At the r²SCAN level, La4S3I in #194 shows a density ρ of 5.84 g cm⁻³, an energy relative to the most stable decomposition products of 18 meV atom⁻¹, an energy of cohesion of 5.37 eV atom⁻¹ and a DOS at the Fermi level of 0.71 per eV per atom.
According to RPBE, the (13-1) Ni7Pt5 surface in #3 has an E_ad of H using RPBE of -0.38 eV.
At the r²SCAN level, Ti3AuO in #221 shows a total magnetic moment per atom of 0.38 Bohr magnetons per atom.
According to HSE, Ca4MnO6 in #167 has a theoretical smallest valence-to-conduction band separation at the same k-point of 4.21 eV.
At the r2SCAN+rVV10 level, ordered K0.5Na0.5S in #194 shows a theoretical smallest valence-to-conduction band separation at the same k-point of 1.48 eV.
According to r2SCAN+rVV10, LiTi3Te6 in #164 has a K_0 of 34 GPa.
At the r²SCAN level, a neutral O vacancy in alpha-MnMoO4 in C2/m shows a change in total supercell magnetisation on introducing a vacancy of 0.00 Bohr magnetons.
According to r2SCAN+rVV10, La4Pd3Bi8 in #115 has a total magnetic moment per atom of 0.00 Bohr magnetons per atom.
At the r2SCAN+rVV10 level, InAl2N3 in #8 shows a heat of formation of -1.07 eV atom⁻¹.
According to HSE, elpasolite Cs2LiLuCl6 has a heat of formation of -2.28 eV atom⁻¹.
At the r²SCAN level, Ba3V2O8 in R-3m shows an ε_elec from r2SCAN of 3.72.
At the the study of a defect (r2SCAN+rVV10, against HSE06's band edges) level, sulfur in an interstitial position in ZnIn2SnAs4 in #121 shows a mid-gap defect formation energy in the most favourable chemical-potential limit of 2.26 eV and an interstitial formation energy at mid-gap (elemental reference) of 1.10 eV.
According to r²SCAN, the (20-21) surface of K3Ta3O6(BO3)2 in P-62m (remark: perhaps lowered by a distortion) has a surface energy of 1.44 J/m2.
At the r²SCAN level, nitrogen in an interstitial position in Ag17In9 in #8 shows an effective volume of one added nitrogen atom of 9.5 Å3 and a change in total cell magnetisation on addition of one nitrogen atom of 0.00 Bohr magnetons.
At the r2SCAN+rVV10 level, La4BiTe3 in #139 (remark: 91% if the elements aren't told apart) shows a relative area of the most exposed facet family in the Wulff construction of 59 %.
According to r²SCAN, Al2RuO6 in P42/mnm has a density ρ of 4.91 g cm⁻³, an energy relative to the most stable decomposition products of 50 meV atom⁻¹, an energy of cohesion of 5.59 eV atom⁻¹ and a DOS at the Fermi level of 0.21 per eV per atom.
At the r2SCAN+rVV10 level, In3PSe2S in #8 shows a total magnetic moment per atom of 0.00 Bohr magnetons per atom.
According to r²SCAN, a neutral manganese vacancy in V3Mn4Al in #47 has a change in total supercell magnetisation on introducing a vacancy of -3.75 Bohr magnetons.
At the RPBE level, the (100) surface of rock-salt TaC in Fm-3m shows an E_ad of H using RPBE of 0.13 eV.
At the band alignment (HSE06, as a correction to r2SCAN) level, the (010) pyroxene-type BiGaO3 surface shows a HSE06 conduction band offset relative to GaAs of 1.73 eV, an E_v(GaAs) − E_v at the HSE06 level of 0.00 eV and a minimum carrier injection barrier from GaAs at the lowest-energy surface in HSE06 of 0.00 eV.
At the the study of a defect (r2SCAN, against HSE06's band edges) level, substitutional calcium on the scandium site in Bi3ScO6 in #148 shows a mid-gap defect formation energy in the most favourable chemical-potential limit of -0.26 eV.
According to r²SCAN, Ta6CN2 in #162 has a mean atomic volume of 13.4 Å³/atom.
According to a hydrogen-like model (on r2SCAN+rVV10's band mass), hydrogen in an interstitial position in cadmium(II) telluride in #180 (remark: a hydrogen-like estimate) has a distance of the deepest charge transition level from the closer band edge of 0.00 eV and an E_C − E_D of 0.00 eV.
According to r2SCAN+rVV10, HfAl2Ge in I-4m2 has a mean atomic volume of 16.6 Å³/atom.
According to HSE, CdInSbTe in #160 has a theoretical smallest valence-to-conduction band separation at the same k-point of 0.73 eV.
At the r2SCAN+rVV10 level, diamond cubic elemental silicon shows a total magnetic moment per atom of 0.00 Bohr magnetons per atom.
According to r²SCAN, Y3Au4Zn2 in #38 has a mean atomic volume of 20.8 Å³/atom.
According to HSE, Bi2InNbO7 in #74 has a heat of formation of -1.73 eV atom⁻¹.
According to HSE, Tb2Ti2O7 in Fd-3m (remark: 4f levels left out) has a theoretical smallest valence-to-conduction band separation at the same k-point of 4.50 eV.
At the r²SCAN level, Ta3In in #223 shows a heat of formation of 0.07 eV atom⁻¹.
According to r²SCAN, Sc2Mg2Zr in I4/mmm has a K_0 of 56 GPa.
At the r²SCAN level, the (221) MgRh3 surface in #221 shows a surface energy of 1.91 J/m2.